Computed values

Mo4S3Te5 (Cm, #8), neutral Va_Te (site 3 of 5), 24-atom supercell, referenced to the pure elements / r2SCAN+rVV10 / E_f 2.99 eV
SnGeO2 (P4/nmm, #129), neutral Va_Sn, 32-atom supercell, referenced to the pure elements / DFT-LDA / E_f 2.96 eV
In2SbAs (P-4m2, #115), neutral Va_In, 32-atom supercell, referenced to the pure elements / DFT-LDA (remark: doubtful: it includes the strain energy of another functional's geometry) / E_f 2.46 eV
Ni2Zr (Fd-3m, #227), neutral Ni_Zr, 24-atom host supercell, Ni-rich regime / r2SCAN meta-GGA (remark: doubtful: it includes the strain energy of another functional's geometry) / E_f -1.43 eV
Al5GaN6 (P3m1, #156), neutral O_i, 48-atom supercell, referenced to the pure elements / GGA-PBEsol / E_f 1.23 eV
Zn3SeTe2 (P3m1, #156), neutral Se_i, 24-atom supercell, referenced to the pure elements / GGA-PBE / E_f 1.60 eV
TiZr2HfO8 (P-42m, #111), neutral Ti_i, 24-atom supercell, referenced to the pure elements / rSCAN (remark: doubtful: it includes the strain energy of another functional's geometry) / E_f 1.77 eV
Hf2Rb2O5 (P4/mmm, #123), neutral Va_Rb (20-fold site), 36-atom supercell, referenced to the pure elements / PET-OMat-S+D3(BJ) (machine-learned potential) / E_f 2.67 eV
zinc-blende CuI, neutral Va_Cu, 32-atom host supercell, Cu-rich regime / GGA-PBEsol / E_f -0.51 eV
TiCoNiSi6 (P3m1), neutral Co-on-Ni antisite, 36-atom cell, from the pure elements / rSCAN (remark: doubtful: it includes the strain energy of another functional's geometry) / E_f -0.18 eV
Si2GeSn (P-4m2, #115), neutral Va_Si, 32-atom supercell, referenced to the pure elements / AM05 (remark: doubtful: it includes the strain energy of another functional's geometry) / E_f 1.84 eV
TiSi2C3 (I-4m2, #119), neutral Va_Ti, 54-atom supercell, referenced to the pure elements / GGA-PBE / E_f 6.75 eV
Al4As3P (P-43m, #215), neutral Va_Al, 32-atom supercell, referenced to the pure elements / TPSS (remark: doubtful: it includes the strain energy of another functional's geometry) / E_f 4.36 eV
Cd6Se5Te (P3m1), neutral Se vacancy (site 2 of 5), 36-atom cell, from the pure elements / PET-OMat-S (machine-learned potential) / E_f 2.72 eV
Pt2SSe3 (P3m1, #156), neutral Va_Se (site 2 of 3), 24-atom supercell, referenced to the pure elements / DFT-LDA (remark: doubtful: it includes the strain energy of another functional's geometry) / E_f 2.10 eV
Li3As (P6/mmm, #191), neutral Va_Li (2-fold site), 32-atom host supercell, As-rich regime / MACE-MPA-0+D3(BJ) (machine-learned potential) / E_f 0.83 eV